Computed values

Compound	Symmetry	Case	Method	Remark	Result
bixbyite In2O3	Ia-3, cubic	pair made of a missing indium atom and fluorine at an interstitial site, In site with O coordination number 6 and average bond distance 2.19 Å, supercell moment 2 μB for charge 0, 1 μB for charge -1	HSE06 hybrid DFT	the same atoms are lower as another defect; one charge is never the lowest (negative U); the host also self-traps holes; such values missed their lab check	full width at half maximum of the emission band at 0 K for hole capture at charge -1 0.44 eV
corundum (Al2O3)	-	pair made of yttrium on the aluminum site and a missing oxygen atom, total spin moment of 0 μB in the +2 charge state and 1 μB in the +1 charge state, with a metastable structure in the +1 charge state	HISS	such values missed their lab check	photoluminescence linewidth at 0 K for recombination of a conduction-band electron with the defect in charge state +2 0.76 eV; full width at half maximum of the emission band at 0 K for hole capture at charge +1 0.78 eV
beta-Ga2O3	-	osmium on the gallium site, Ga site with O coordination number 6 and average bond distance 2.00 Å, supercell moment 3 μB for charge +2, 2 μB for charge +1	DD-r²SCAN	such values missed their lab check	photoluminescence linewidth at 0 K for recombination of a conduction-band electron with the defect in charge state +2 0.55 eV
rutile TiO2	P42/mnm	Au on Ti's site, net spin 1 μB at charge 0 and 0 μB at charge -1, in a metastable form at charge 0 and -1	HISS	one charge is never the lowest (negative U); depends on the cell's size; a lower state was found; such values missed their lab check	photoluminescence linewidth at 0 K for recombination of a conduction-band electron with the defect in charge state 0 0.60 eV
β-Si3N4	P63/m, hexagonal	pair made of carbon on the nitrogen site and a missing nitrogen atom, at N sites with 3 Si neighbors (average 1.73 Å) and 3 Si neighbors (average 1.74 Å), spin moment 1 μB in the -1 charge state and 0 μB in the -2 charge state, with the -2 charge state in a metastable structure	r2SCAN meta-GGA	the pair isn't bound at some charges; such values missed their lab check	full width at half maximum of the emission band at 0 K for hole capture at charge -2 0.55 eV
m-HfO2	-	pair made of yttrium on the hafnium site and a missing oxygen atom, O site with Hf coordination number 3 and average bond distance 2.08 Å, supercell moment 1 μB for charge 0, 0 μB for charge -1	DD-r²SCAN	the host also self-traps holes; such values missed their lab check	full width at half maximum of the emission band at 0 K for hole capture at charge -1 0.49 eV
cubic BAs	-	missing arsenic atom, total spin moment of 1 μB in the 0 charge state and 0 μB in the -1 charge state	DD-r²SCAN	the same atoms are lower as another defect; the spin is unsure; may be a broken-symmetry spin state; such values missed their lab check	photoluminescence linewidth at 0 K for recombination of a conduction-band electron with the defect in charge state 0 0.10 eV; full width at half maximum of the emission band at 0 K for hole capture at charge -1 0.10 eV
wurtzite GaN	P63mc, hexagonal	pair made of sulfur on the nitrogen site and a missing gallium atom, total spin moment of 3 μB in the +1 charge state and 2 μB in the 0 charge state, with a metastable structure in the 0 charge state	r2SCAN meta-GGA	the spin is unsure; such values missed their lab check	photoluminescence linewidth at 0 K for recombination of a conduction-band electron with the defect in charge state +1 0.30 eV
cubic Y2O3	-	nickel on the yttrium site, 6-coordinate Y site, mean Y–O bond length 2.28 Å, spin-only moments 2 μB (charge -1) and 1 μB (charge -2), charge -2 in a higher-lying local minimum	HISS	a lower electronic state was found; one vibration describes it poorly; the host also self-traps holes; such values missed their lab check	full width at half maximum of the emission band at 0 K for hole capture at charge -2 0.46 eV
sinoite (Si2N2O)	-	carbon on the nitrogen site, total spin moment of 0 μB in the +1 charge state and 1 μB in the 0 charge state	DD-r²SCAN	such values missed their lab check	photoluminescence linewidth at 0 K for recombination of a conduction-band electron with the defect in charge state +1 0.64 eV
cubic GaP	-	hafnium on the gallium site, total spin moment of 1 μB in the 0 charge state and 2 μB in the -1 charge state	DD-r²SCAN	such values missed their lab check	photoluminescence linewidth at 0 K for recombination of a conduction-band electron with the defect in charge state 0 0.11 eV; full width at half maximum of the emission band at 0 K for hole capture at charge -1 0.11 eV
wurtzite AlN	P63mc, hexagonal	pair made of boron on the aluminum site and hydrogen at an interstitial site, total spin moment of 1 μB in the 0 charge state and 0 μB in the -1 charge state, with a metastable structure in the -1 charge state	r2SCAN meta-GGA	one charge is never the lowest (negative U); such values missed their lab check	full width at half maximum of the emission band at 0 K for hole capture at charge -1 0.76 eV